Simulation summary

Task: estimate the r²SCAN+rVV10//rev-vdW-DF2 result for Al(CH3)2 adsorbed on Al/Ni-terminated NiAl(110) precovered with 3.0 (EtCp) per nm² (1.64 nm² cell) (remark: the same calculation in rev-vdW-DF2 missed its lab check on clean surfaces).
Answer: reaction energy of formation from solid aluminum, gaseous CH4 and gaseous H2 0.90 eV

Q: What does optB88-vdW//rev-vdW-DF2 give for CCHC(CC)CC* on Al/Ru-terminated RuAl(110) (remark: the same calculation in rev-vdW-DF2 missed its lab check)?
A: The formation energy ΔE_f with respect to gaseous CH4 and H2 is 10.16 eV.

Task: estimate the r2SCAN meta-GGA result for an O vacancy with one H inside, in amorphous InHfO (cation ratio In:Hf = 5:1) (mean over sites, E_F = E_c, versus ½O2 and ½H2) (remark: a learned potential made the glass; not checked against measurements; some of its traps are shallow in r2SCAN, and may ionise in a larger cell).
Answer: energy required to form the defect in charge state -1 4.84 eV

Q: What does HSE06 hybrid DFT give for interstitial O in amorphous In-Ga oxide (In:Ga = 3:1) (mean over sites, Fermi level at the conduction band minimum, against ½O2) (remark: a learned potential made the glass; not checked against measurements, and a related check on crystals missed)?
A: The energy required to form the defect in charge state -2 is -0.31 eV.

Task: estimate the HSE06 (relaxed in HSE06) result for fluorine substituting for oxygen in amorphous indium gallium zinc oxide (In:Ga:Zn = 5:1:3) (original O coordination: 2 Zn at 1.99 and 2.12 Å, 2 In at 2.08 and 2.19 Å, electron chemical potential at the CBM, referred to half a molecule each of F2 and O2) (remark: a learned potential made the glass; not checked against measurements; one site in one model; may include the glass's own relaxation).
Answer: energy required to form the defect in charge state +1 -1.17 eV

Task: estimate the optB88-vdW//rev-vdW-DF2 result for SiHI2 adsorbed on Si-terminated CoSi2(111) precovered with 1.8 PF3 per nm² (1.12 nm² cell) (remark: the same calculation in rev-vdW-DF2 missed its lab check on clean surfaces).
Answer: formation energy taking HI(g), SiH4(g) and H2(g) as reference states -2.74 eV

Task: estimate the r2SCAN meta-GGA result for O_i near the SiO2/Si-strained Si0.5Ge0.5(001) interface (0.3 Å into the amorphous SiO2 from interface 1, bonded to 2 Si at charge 0, bonded to 2 Si at charge -2, Fermi level at the VBM of Si0.5Ge0.5, against O2 molecules) (remark: one site in one model; not checked against measurements).
Answer: formation energy of the 0 charge state -3.90 eV

Task: estimate the r²SCAN+rVV10 result for an S vacancy near the interface of amorphous HfO2 on single-layer MoS2 (1.5 Å into the monolayer MoS2 from interface 1, at a site bonded to 3 Mo, Fermi level at the VBM of monolayer MoS2, against orthorhombic S8) (remark: one site in one model; not checked against measurements).
Answer: formation energy of the 0 charge state 3.11 eV and formation energy of the -2 charge state 6.23 eV

Q: What does optB88-vdW//rev-vdW-DF2 give for CoCl on Co/Si-terminated CoSi(100) with 13.7 preadsorbed Si atoms per nm² (in-plane cell area 1.17 nm²) (remark: the same calculation in rev-vdW-DF2 missed its lab check on clean surfaces; the surface itself rearranges; the layer rearranges into a higher form than its reference, and a lower one may exist)?
A: The reaction energy of formation from solid cobalt, gaseous HCl and gaseous H2 is -1.55 eV and the change in adsorption energy relative to the clean surface (positive = weaker binding) is -0.64 eV.

Task: estimate the HSE06 hybrid DFT result for an O vacancy close to the interface of a HfO2/SiO2 gate stack on Si0.75Ge0.25(001) biaxially strained to match Si (2.8 Å into the amorphous SiO2 from interface 1, the upper (001) face of Si0.75Ge0.25 against SiO2, at a site bonded to 2 Si, Fermi level at the VBM of Si0.75Ge0.25, against O2 molecules) (remark: one site in one model; not checked against measurements).
Answer: formation energy of the 0 charge state 6.18 eV

Task: estimate the r2SCAN meta-GGA result for a Ga vacancy near the GaN(0001)/HfO2 interface (1.6 Å into the GaN from interface 2, the N face, (000-1), of GaN against HfO2, at a site bonded to 4 N, Fermi level at the VBM of GaN, against α-Ga) (remark: one site in one model; includes a wider rearrangement of the stack; not converged with the cell's size; not checked against measurements).
Answer: formation energy of the +3 charge state 1.11 eV, formation energy of the +2 charge state 1.47 eV, formation energy of the +1 charge state 2.42 eV, formation energy of the 0 charge state 3.77 eV, formation energy of the -1 charge state 5.61 eV and formation energy of the -2 charge state 8.03 eV

Task: estimate the r²SCAN+rVV10//rev-vdW-DF2 result for Ir(CH2CCH2)(CO)3 adsorbed on Ir(111) already carrying 6.2 CH3C adsorbates per square nanometre (in-plane cell area 1.61 nm²) (remark: the same calculation in rev-vdW-DF2 missed its lab check on clean surfaces; an adsorbed state may be short-lived).
Answer: E_form using solid Ir and CH4, H2O and H2 gases as references 8.69 eV and change in adsorption energy relative to the clean surface (positive = weaker binding) 2.06 eV

Task: estimate the r2SCAN meta-GGA result for interstitial oxygen near the interface between amorphous HfO2 and the underlying amorphous InGaZnO4 (a-HfO2, 5.5 Å from interface 2, bonding 2 Hf + 1 O (charge +2) / 3 Hf (charge -2), E_F = E_v of a-InGaZnO4, vs. the O2 molecule) (remark: one site in one model; its depth differs with its charge; not checked against measurements).
Answer: formation energy of the +1 charge state 0.30 eV and formation energy of the -1 charge state 1.95 eV

Q: What does HISS give for the O interstitial near the interfaces of a HfO2/SiO2/Si(001) gate stack (1.6 Å into the amorphous HfO2 from interface 2, the first interface of SiO2 with HfO2, bonded to 4 Hf at charge -2, Fermi level at the VBM of Si, against O2 molecules) (remark: one site in one model; not checked against measurements)?
A: The formation energy of the -2 charge state is -2.13 eV.

Q: What does RPBE//rev-vdW-DF2 give for atomic Al adsorbed on Al-terminated γ-TiAl(110) precovered with 17.5 Al per nm² (in-plane cell area 1.37 nm²) (remark: the same calculation in rev-vdW-DF2 missed its lab check on clean surfaces)?
A: The formation energy, Al(s) reference is 0.17 eV and the change in adsorption energy relative to the clean surface (positive = weaker binding) is -0.13 eV.

Q: What does rev-vdW-DF2 give for SiH2CH3 on Ni-terminated δ-Ni2Si(100) (b < a < c setting) with 7.6 CH3 nm⁻² preadsorbed (in-plane cell area 1.05 nm²) (remark: this method missed its lab check on clean surfaces; the surface itself rearranges; the layer rearranges into a higher form than its reference, and a lower one may exist; the search may have missed a lower arrangement of the layer)?
A: The formation energy taking CH4(g), SiH4(g) and H2(g) as reference states is 0.25 eV and the change in adsorption energy relative to the clean surface (positive = weaker binding) is 1.99 eV.

Task: estimate the optB88-vdW//rev-vdW-DF2 result for CHC on the (100) surface of rhodium (remark: the same calculation in rev-vdW-DF2 missed its lab check).
Answer: formation energy ΔE_f with respect to gaseous CH4 and H2 1.88 eV

Task: estimate the r²SCAN+rVV10//rev-vdW-DF2 result for Sc(MeCp) adsorbed on Sc/Si-terminated ScSi(010) (axes c < a < b) (remark: the same calculation in rev-vdW-DF2 missed its lab check).
Answer: reaction energy of formation from solid scandium, gaseous CH4 and gaseous H2 5.61 eV

Q: What does DD-PBE0 give for interstitial O in amorphous In-Ga-Zn oxide (In:Ga:Zn = 1:3:2) (at a site where it rests at charge 0 as a peroxide ion, with O bonded to Ga at 1.94 Å, Ga at 2.12 Å, and O bonded to Zn at 2.02 Å, Ga at 2.16 Å, Zn at 2.19 Å, Fermi level at the conduction band minimum, against ½O2) (remark: a learned potential made the glass; not checked against measurements, and a related check on crystals missed; a single hole may be bound too weakly; one site in one model; a lower form of another sort isn't counted)?
A: The energy required to form the defect in charge state -1 is -0.92 eV.

Task: estimate the HSE06 hybrid DFT result for fluorine incorporated in place of oxygen in the amorphous InGaZnO4 network (at an O site with original In–O bond lengths of 2.05, 2.06 and 2.12 Å, E_F at the CBM, referenced to ½F2 and ½O2) (remark: a learned potential made the glass; not checked against measurements; one site in one model; includes a lasting rearrangement of the glass).
Answer: energy required to form the defect in charge state -1 1.27 eV

Task: estimate the HISS result for a near-interfacial O vacancy in the HfO2/InP(001) heterostructure (In-terminated substrate) (0.3 Å into the amorphous HfO2 from interface 1, the upper cation-terminated (001) face of InP against HfO2, at a site bonded to 1 Hf + 2 In, Fermi level at the VBM of InP, against O2 molecules) (remark: one site in one model; includes a wider rearrangement of the stack; not converged with the cell's size; a lower structure may be missing; not checked against measurements).
Answer: formation energy of the +2 charge state -1.07 eV

Q: What does r2SCAN meta-GGA give for near-interface oxygen vacancy in a-La2O3/a-SiO2 (3.1 Å into the amorphous La2O3 from interface 1, site bonded to 4 La, E_F at the VBM of amorphous La2O3, vs. O2 molecules) (remark: one site in one model; not checked against measurements)?
A: The formation energy of the +1 charge state is 2.60 eV and the formation energy of the 0 charge state is 5.96 eV.

Q: What does r²SCAN+rVV10//rev-vdW-DF2 give for CH3O adsorbed on Mo(321) precovered with 10.8 F per nm² (1.11 nm² cell) (remark: the same calculation in rev-vdW-DF2 missed its lab check on clean surfaces)?
A: The formation energy taking CH4(g), H2O(g) and H2(g) as reference states is -0.14 eV and the change in adsorption energy relative to the clean surface (positive = weaker binding) is 0.75 eV.

Task: estimate the HSE06 hybrid DFT result for an O vacancy near the interface of Hf0.5Zr0.5O2/SiO2 on Si(001) (4.6 Å into the amorphous Hf0.5Zr0.5O2 from interface 2, the first interface of SiO2 with Hf0.5Zr0.5O2, at a site bonded to 2 Hf + 1 Zr, Fermi level at the VBM of Si, against O2 molecules) (remark: one site in one model; not converged with the cell's size; not checked against measurements).
Answer: formation energy of the +1 charge state 4.71 eV